First-principles data

RPBE//r2SCAN+rVV10 gives the reaction O-Hf(NEtMe)3* + HCOOH → O-Hf(NEtMe)2(O2CH)* + HNEtMe (co-reactant's ligand exchange; following O-H* + Hf(NEtMe)4 → O-Hf(NEtMe)3* + HNEtMe; the grafted Hf is bonded to one O and one OH of the surface) on α-cristobalite SiO2(101) with 4.9 single Si-OH groups per nm² (1.63 nm² cell) (remark: not checked against measurements; includes a rearrangement after desorption; other bonds change too) a desorption energy E_des (gaseous product) of -1.06 eV.